Computed values

DFT (PBEsol) gives KReBr6 [R-3] (-3% biaxial strain in the (0001) plane) a magnetic moment per atom of 0.25 μB per atom.

DFT (PBEsol) predicts that Ba5V5O14 [P-3m1] (at a pressure of 4 GPa) has a magnetic moment per atom of 0.21 μB per atom.

DFT (r2SCAN) predicts that Ba2CuWO6 [I4/mmm] has a magnetic moment per atom of 0.10 μB per atom.

PBEsol+SOC predicts that rock salt USb has a magnetic moment per atom of 1.07 μB per atom.

DFT (PBEsol) gives MnCr2SiSe6 [R3] (under biaxial strain of +2% in the (0001) plane) a magnetic moment per atom of 0.94 μB per atom.

DFT-LDA gives MnPtAu2 [P4/mmm] (remark: not the ground state) a magnetic moment per atom of 1.19 μB per atom.

DFT (r2SCAN) gives Mo2FeGaN [P4/mmm] (fixed Cr2FeGaN cell) (remark: doubtful: a control may not isolate what it is meant to, or may not be quite as described) a magnetic moment per atom of 0.28 μB per atom.

DFT (PBEsol) gives Fe2PtNi9 [Cmmm] (+3% uniaxial strain along [001], other dimensions held) a magnetic moment per atom of 0.96 μB per atom.

optB88-vdW gives MnPt9Au2 [P4/mmm] (+0.75% biaxial strain in the (100) plane) a magnetic moment per atom of 0.37 μB per atom.

hybrid DFT (HSE06) gives Sr2Co2In [Immm] (AFM, alternating (001) planes) (remark: doubtful: the cell isn't fully relaxed) a magnetic moment per atom of 0.00 μB per atom.

hybrid DFT (HSE06) gives V2MoO6 [P-31m] a magnetic moment per atom of 0.44 μB per atom.

AM05 gives La2Ni3MnPb4 [P-4m2] (remark: not the ground state) a magnetic moment per atom of 0.38 μB per atom.

DFT (r2SCAN) gives Mn2Fe3Co2 [Cm] a magnetic moment per atom of 2.67 μB per atom.

LDA (VWN) gives Fe3Al [I4/mmm] (spins ferromagnetic) a magnetic moment per atom of 1.36 μB per atom. Measurements on Fe3Al (Fm-3m) find a saturation moment per atom of 1.3 μB.

hybrid DFT (HSE06) predicts that LaCo2Zn2 [I4/mmm] (fixed LaPt2Zn2 cell) has a magnetic moment per atom of 0.58 μB per atom.

hybrid DFT (HSE06) gives CeCu2Sn2 [I4/mmm] a magnetic moment per atom of 0.20 μB per atom.

DFT (r2SCAN) predicts that CoPt2Ni8 [C2/m] (ε_biax = +1% in the (010) plane, all other strains zero) has a magnetic moment per atom of 0.77 μB per atom.

HISS gives Pt2NiZn [I4/mmm] (magnetic ordering: ferromagnetic) a magnetic moment per atom of 0.41 μB per atom.

PBEsol+SOC gives HoFe3Cu2 [P6/mmm] a magnetic moment per atom of 1.56 μB per atom.

hybrid DFT (HSE06) gives ordered MgMnS1.5Se0.5 [Cm] ([001] axis strained uniaxially by +2%) a magnetic moment per atom of 0.00 μB per atom.

SOGGA predicts that CsMnFeCl6 [P-31m] has a magnetic moment per atom of 1.01 μB per atom.

LDA+SOC gives MnCo2Al4 [R-3m] a magnetic moment per atom of 0.42 μB per atom.

DFT (r2SCAN) gives Mg2NiGaO6 [R3] (under biaxial strain of +1% in the (0001) plane) a magnetic moment per atom of 0.10 μB per atom.

hybrid DFT (HSE06) gives Ba2FeTaO6 [P4/mmm] (remark: not the ground state) a magnetic moment per atom of 0.50 μB per atom.